Calculated properties

Compound & Symmetry & Theory & Remark & E$_{f}$ [eV/atom] \\
\hline
CdPb$_{2}$I$_{6}$ & P$\bar{3}$1m, no. 162 & DFT (LDA) & doubtful: it includes the strain energy of another functional's geometry & -0.91 \\
La12In3Al & P4/mmm & DFT-PBEsol & - & -0.30 \\
AgGaOS & P21/c & hybrid DFT (HSE06) & doubtful: it includes the strain energy of another functional's geometry & -0.99 \\
AgRh$_{5}$ & Cmmm, no. 65 & hybrid DFT (HSE06) & - & 0.21 \\